Compound & Case & Method & Remark & Result \\
\hline
amorphous SiO$_{2}$ bearing 4.1 OH groups per square nanometer & N atom (in a molecule with no bond to the surface; bonded to H and 2 Si; accepting an H bond from O, donating an H bond to O) of intact adsorbed SiMe3(NHSiMe3), at a coverage of 0.69/nm² & PBEsol ΔSCF on r2SCAN+rVV10 geometries & not checked against measurements; one small patch, and a learned potential made the glass; the surface is metastable, as it has a lower form & core-level N 1s binding-energy shift (relative to N bonded to H and 2 Si in gaseous SiMe3(NHSiMe3)) 0.11 eV \\
Al$_{2}$O$_{3}$ on Si$_{3}$N$_{4}$ (both amorphous) & Si atom (bonded to 4 N at 1.71 to 1.82 Å; 5.6 Å into the amorphous Si3N4 from the interface) in a stack & r2SCAN ΔSCF on HSE06 geometries & atoms' shifts narrowly missed their lab check; one small model of the interface; the frozen core made Si's shifts 12% too large in test molecules & core-level Si 2p binding-energy shift (relative to the mean line inside the amorphous Si3N4) 0.06 eV \\
gas-phase reaction TiCp2Cl2 → TiCpCl2 + Cp & - & a collision-limit estimate on CCSD(T)//PBE0-D3(BJ) & not checked against measurements & log10 of an upper bound on the high-pressure rate constant in s⁻¹ (200 °C) -6.9; log10 of an upper bound on the high-pressure rate constant in s⁻¹ (300 °C) -2.0; log10 of an upper bound on the high-pressure rate constant in s⁻¹ (400 °C) 1.4 \\
amorphous HfO2 with 6.7 OH per nm² & C atom (bonded to 2 H and 2 C) of intact adsorbed EtCOOH, coverage 0.84 per nm² & r2SCAN on r2SCAN+rVV10 geometries & one small patch, and a learned potential made the glass & Bader charge of C (ground state) 0.06 e; Bader charge of C (with the core hole, counting its charge) -1.06 e; adsorbate's gain of Bader electrons with the core hole (which overstates the charge transfer) 0.13 \\